crystal & space group & case & method & remark & result \\
\hline
a-In–Ga–Zn–O with cation ratio In:Ga:Zn = 1:1:2 & - & H atom (neighbours Ga at 1.66 Å (which has 3 O), Zn at 1.77 Å (3 O); nearest O at 2.79 and 2.84 Å) at an O vacancy holding one H (charge +1; as H on metal; the missing O was bonded to 1 Ga and 2 Zn; nearest metals Ga at 1.8 Å, Zn at 2.0 Å, Zn at 2.5 Å, Zn at 3.5 Å and Zn at 3.7 Å) & LAK on r²SCAN geometries & such values missed their lab check, which had only other elements; a learned potential made the glass & ²H QCC (C_Q) 0.070 MHz; η (EFG) 0.27 \\
B2H6 adsorbed on β-Si3N4(0001) with 6.0 F and 6.0 NH per nm² & - & coverage 0.67 per nm², intact & r²SCAN+rVV10 & - & sum of the net atomic Bader charges over the adsorbate 0.03 e; adsorption-induced vacuum level shift -0.07 eV \\
H⁺ fragment ion production via e⁻ + CH2ClBr → CHClBr + H⁺ + 2e⁻ in the gas phase & - & - & ωB97M-V//ωB97X-D3(BJ) & - & 0 K thermochemical threshold energy 17.54 eV \\
an isolated pair of neutral Ag and Cs atoms & - & lowest electronic state found, spin-unrestricted & scalar-relativistic r²SCAN & - & net number of unpaired spins at a separation of 0.9 Å 0.00; net number of unpaired spins at a separation of 1 Å 0.00; net number of unpaired spins at a separation of 1.1 Å 0.00; net number of unpaired spins at a separation of 1.2 Å 0.00; net number of unpaired spins at a separation of 1.3 Å 0.00; net number of unpaired spins at a separation of 1.4 Å 0.00 \\
low-density amorphous InGaZnO4 (mass density 5.24 g/cm³) containing an H_i defect & - & 168-atom sample no. 3 & HSE06 (relaxed in HSE06) & a learned potential made the glass; not checked against measurements; the RPA puts such levels lower in energy & thermodynamic transition level (+1/-1) below E_C (most favorable site per charge state, only hydride configurations at q = -1) -0.63 eV; thermodynamic (+1/-1) level measured downwards from the conduction band minimum, with the site optimized separately for each charge state -0.17 eV \\
Cu (copper) & Fm-3m & Ti_Cu + N_i defect complex, 108-site supercell, 1.83 Å apart, sharing 4 host neighbours, N beside 5 Cu & PBEsol on rescaled r²SCAN geometries & not checked against measurements & pair binding energy (positive when binding is favorable) 1.411 eV \\
Mn_Ni substitutional defect at the (101) twin boundary in MnP-type NiSi & - & most stable site, one solute atom per 1.01 nm² & r2SCAN & - & distance from the Mn solute to the nearest Si atom 2.38 Å; distance from the Mn solute to the nearest Ni atom 2.56 Å; net Bader charge of the Mn solute 0.66 e; Hirshfeld magnetic moment of the manganese solute 3.43 μB; volume of the Voronoi polyhedron around the Mn solute 14.2 Å3 \\
the reactant complex of the gas-phase reaction Mo(cyclo[CH2CHCHCHCHCHCH])(CO)2 + SiH3NHSiH3 → MoH(cyclo[CH2CHCHCHCHCHCH])(N(SiH3)2)(CO)2 & - & singlet; second reactant: a molecular model of an imide bridge; surface modeled: silicon nitride & ωB97M-V//ωB97X-D3(BJ) & not checked against measurements & enthalpy relative to the separated reactants at 298 K -110.5 kJ/mol \\
an isolated pair of neutral S and Mo atoms & - & lowest electronic state found, relative to the separate atoms & scalar-relativistic r²SCAN & not checked against measurements & pair interaction energy at an interatomic distance of 1.8 Å -1.805 eV; pair interaction energy at an interatomic distance of 2 Å -3.596 eV \\
gaseous TiFCl3⁻ & - & doublet, anion of: trichlorofluorotitanium & ωB97X-D3(BJ) & - & interatomic distance d(Ti-F) 1.805 Å; titanium–chlorine distance (centre to ligand) 2.302 Å; minimum Cl-Ti-Cl angle 107 °; ∠(Cl–Ti–Cl)_max 110 °; smallest Cl–Ti–F valence angle 104 °; largest Cl–Ti–F bond angle 117 ° \\
pristine Ru(0001) & - & band of the wag of NH2 bonded to N and Ru (one mode per cell) at the reacting site after the step N2H4 → NHNH2* + H* (N2H4 dissociates at a bond to H), 1.0 nm² cell & PBEsol & not checked against measurements; the product may have lower forms & surface-normal component of the infrared intensity per cell 23 km/mol \\
hydroxylated α-Al2O3(0001) slab carrying 15.3 bridging OH groups per square nanometer of surface & - & Al atom (bonded to 3 Br, and to 3 O of the surface) of intact adsorbed AlBr3, coverage 0.73 per nm² & r²SCAN+rVV10 & - & minimum bond distance r_min(Al–Br) 2.41 Å; longest Al-Br bond distance 2.46 Å; shortest Al–O_surf bond distance 1.99 Å; maximum Al–O bond distance to the substrate 2.02 Å; vertical position with respect to the top non-H surface atom prior to adsorption 1.4 Å \\
hexagonal molybdenum disilicide & - & carbon substitutional on silicon (C_Si) & r2SCAN & this charge state isn't settled & distance between C and its nearest neighbor Si in the -4 charge state 1.83 Å; displacement of C from the lattice site in charge state -4 1.49 Å \\
MoZn6 & Fm-3m & - & optB88-vdW//rev-vdW-DF2 & not checked against measurements & harmonic formation free energy at 200 °C -0.025 eV per atom; harmonic formation free energy at 300 °C -0.021 eV per atom; harmonic formation free energy at 400 °C -0.016 eV per atom \\
Nb (niobium metal) & Im-3m & isolated 0.48 nm thick (111) slab, 5 atomic layers & RPBE on rescaled r²SCAN geometries & this method missed its lab check on elements' work functions & work function Φ 3.49 eV \\
anatase TiO2 with 4 Al for Ti and 2 O vacancies in 16 formula units & - & lowest arrangement found, stress-free, space group P-1 & r²SCAN+rVV10 & not checked against measurements; a lower form of the anatase cell exists & oxygen character of the valence-band-edge states 0.96; relative contribution of Ti orbitals to the CB edge 0.91; relative contribution of O orbitals to the CB edge 0.08 \\
gaseous CuF(OH)⁺ & - & triplet, cation of: fluoro(hydroxo)copper & ωB97X-D3(BJ) & a ground state's spin is unsure & interatomic distance d(Cu-F) 1.683 Å; interatomic distance d(Cu-O) 1.902 Å; F–Cu–O interatomic angle 177 ° \\
isolated Re atom on substrate-free 1H-WS2 single layer with a through-thickness S divacancy, one S atom missing from each face at the same lateral site & - & - & rev-vdW-DF2 on r²SCAN+rVV10 geometries & the same calculation in r2SCAN+rVV10 missed its lab check & ΔE at the most stable site, relative to an adatom on the defect-free sheet -2.88 eV; energy change from an adatom on the pristine sheet to the transition state for crossing the sheet -0.23 eV \\
a-HfO2 slab with 6.7 surface OH per nm² & - & reaction O-H* + Hf(NMe2)4 → O-Hf(NMe2)3* + HNMe2 (Hf(NMe2)4 = tetrakis(dimethylamido)hafnium) at a full inhibitor layer of chlorotrimethylsilane (bound by SiMe3Cl + H* → SiC3H9* + HCl; 2.5 per nm²), 1.19 nm² cell & r²SCAN+rVV10 & not checked against measurements; a surface atom is drawn up, over an unknown barrier; from a constrained structure, not a true saddle; one patch of a glass that a learned potential made; the true top may be higher & ΔE_TS (vs. separated reactants) 0.70 eV; barrier height measured from the adsorbed state 1.61 eV; increase in TS energy caused by the inhibitor, relative to the uninhibited surface, each at its best site 2.75 eV \\
α-cristobalite SiO2(101) surface with 4.9 NH2/nm² & - & reaction N-H* + AlMe3 → N-AlMe2* + CH4 (first ligand exchange), 1.63 nm² cell & HSE06-D3(BJ)//r²SCAN+rVV10 with a CCSD(T) cluster correction & r2SCAN+rVV10 missed its lab check on barriers; the surface is metastable, as it has a lower form & intrinsic activation energy (adsorbed state to transition state) 1.41 eV; transition state energy E_TS referenced to the non-interacting reactants -0.16 eV; reverse barrier height measured from the adsorbed product state 1.62 eV \\
an isolated pair of neutral Cr and As atoms & - & lowest electronic state found, relative to the separate atoms & scalar-relativistic r²SCAN & not checked against measurements & pair interaction energy at an interatomic distance of 2 Å -1.418 eV; pair interaction energy at an interatomic distance of 2.2 Å -1.974 eV \\
Σ85 (760)[001] symmetric tilt grain boundary in fcc Ir & - & - & r2SCAN & not checked against measurements; a lower structure may exist; may depend on the cell's size & work of decohesion to relaxed, pristine free surfaces 4.97 J m-2 \\
Si dangling bond back-bonded to two Si and one O near the interface of the HfO2/SiO2/Si(001) stack & - & 0.5 Å into the Si from interface 4, the lower (001) face of Si against SiO2, total charge +1, reaction: Si-F → bare Si + F in a nearby bond & HISS & one path at one site in one model; not checked against measurements & energy of the transition state relative to the neutral passivated site alone and a hole at the valence edge of Si 2.81 eV; energy of the final state relative to the neutral passivated site alone and a hole at the valence edge of Si 1.44 eV \\
MoCl4 adsorbed on Mo(110) already carrying 7.1 NH adsorbates per square nanometre & - & 1.12 nm² cell & RPBE//rev-vdW-DF2 & the same calculation in rev-vdW-DF2 missed its lab check on clean surfaces; the layer rearranges into a higher form than its reference, and a lower one may exist; it may split as it lands; the layer has a lower arrangement that the search missed; the search may have missed a lower arrangement of the layer & adsorption energy ΔE_ads (exothermic negative) -2.55 eV \\
a-In–Ga–Zn–O with cation ratio In:Ga:Zn = 1:4:1 & - & O atom (bonded to 1 In and 2 Ga; 3.67 Å from the defect) at interstitial H (charge -1; as a hydroxyl; nearest metals Ga at 2.4 Å, Zn at 2.6 Å, In at 2.8 Å, In at 2.9 Å and Ga at 3.2 Å) & HSE06 on r²SCAN geometries & such values missed their lab check; a learned potential made the glass; metals trap two of the electrons, and in HSE06 such forms are almost never as stable as charge +1 & NQCC C_Q for ¹⁷O 5.38 MHz \\
H2O adsorbed on the Si-terminated CoSi2(111) surface precovered with 16.1 Si atoms/nm² & - & 1.12 nm² cell & optB88-vdW//rev-vdW-DF2 & the same calculation in rev-vdW-DF2 missed its lab check on clean surfaces; it binds differently on the clean surface & shift in adsorption energy vs. the clean surface (positive if weaker) 0.13 eV \\
cleavage of fluorine from surface-bound CF2CCHCCF, with CCCHCCF2 and F both staying adsorbed, on θ-CuAl2(001) terminated by aluminum & - & - & RPBE//rev-vdW-DF2 & not checked against measurements & energy change of the surface reaction, each species adsorbed on its own -1.79 eV \\
polar orthorhombic (Pca21) HfO2 with Mo on 12.5% of the cation sites and compensating vacancies on 6.25% of the cation sites & - & stress-free, one quasi-random Hf26Mo4O64 cell, single domain, axis 1 the long one and 3 along the polarization as counted from fluorite & LDA & not checked against measurements; functionals disagree widely & piezoelectric stress coefficient e33 -1.71 C m⁻² \\
gas-phase reaction Ni(tmeda)Cl2 → NiCl2 + tmeda & - & tmeda: tetramethylethylenediamine & ωB97M-V//PBE0-D3(BJ) & not checked against measurements; unsure, as CCSD(T) disagrees & 298 K enthalpy of reaction 231.9 kJ/mol \\
conversion of surface-bound Al(CH3)2 and RhCl(CO)2 into surface-bound Al(CH3)2Cl and Rh(CO)2 on Rh(211) & - & - & harmonic transition-state theory on optB88-vdW//rev-vdW-DF2 & the same calculation in rev-vdW-DF2 missed its lab check on barriers; the barrier may be far too high, as the path may not begin at the reactant's lowest pose; only an estimate, as no saddle converged; further bonds break past the saddle & log10 of the forward rate constant in site⁻¹ s⁻¹ at 200 °C and unit coverages -0.3; log10 of the forward rate constant in site⁻¹ s⁻¹ at 300 °C and unit coverages 2.1; log10 of the forward rate constant in site⁻¹ s⁻¹ at 400 °C and unit coverages 3.8; log10 of the reverse rate constant in s⁻¹ at 300 °C, per site at unit coverages 0.6 \\
single gas-phase pair of neutral O and Zn atoms & - & lowest electronic state found, classical scattering by the repulsive part of the potential, Zn striking O at rest, by laboratory energy & scalar-relativistic r²SCAN & not checked against measurements & S_n at 509 eV 358 eV Å²; S_n at 1526 eV 612 eV Å²; S_n at 5087 eV 992 eV Å²; S_n at 15260 eV 1340 eV Å² \\
diffusion of the Al vacancy along the Σ5 (310)[001] symmetric tilt grain boundary in L12 Al3Sc & - & - & RPBE & not checked against measurements & migration energy barrier in the [001] direction 0.71 eV; migration energy barrier in the [1-30] direction 1.37 eV; excess migration barrier over bulk for the easiest direction -0.20 eV; migration barrier in the easiest direction minus the bulk's, plus the segregation energy -1.13 eV \\